DFT results

## SrIn2Se4 (#66)
r2SCAN+rVV10 results
volumetric mass density: 5.18 g/cm³
E_hull (compound itself excluded from the hull): 9 meV/atom
cohesive energy of the solid: 3.78 eV atom⁻¹

## CsBaBiPoO6 (#216)
HSE results
volumetric mass density: 7.88 g/cm³

## RbCuO (#139)
GGA-PBE results
volumetric mass density: 4.00 g/cm³
E_hull (compound itself excluded from the hull): -54 meV/atom
cohesive energy of the solid: 3.42 eV atom⁻¹

## ScNbN2 (#194)
LDA results
volumetric mass density: 6.65 g/cm³
electronic density of states at the Fermi level N(E_F): 0.01 per eV per atom

## Cu2CdSnTe4 (#121)
r²SCAN results
volumetric mass density: 5.96 g/cm³
E_hull (compound itself excluded from the hull): 10 meV/atom
cohesive energy of the solid: 2.92 eV atom⁻¹
experiment: density = 6.1318 g/cm³ (tetragonal, calculated from lattice parameters, X-ray diffraction)

## Na2RuTaO6 (#11)
r²SCAN results
volumetric mass density: 6.26 g/cm³
E_hull (compound itself excluded from the hull): 18 meV/atom
cohesive energy of the solid: 5.48 eV atom⁻¹

## RbCdSb (#129)
r2SCAN+rVV10 results
volumetric mass density: 5.27 g/cm³
E_hull (compound itself excluded from the hull): -102 meV/atom
cohesive energy of the solid: 2.16 eV atom⁻¹
electronic density of states at the Fermi level N(E_F): 0.07 per eV per atom

## CaPt (#63), spin polarisation off
r²SCAN results
volumetric mass density: 8.57 g/cm³
cohesive energy of the solid: 4.82 eV atom⁻¹
electronic density of states at the Fermi level N(E_F): 0.13 per eV per atom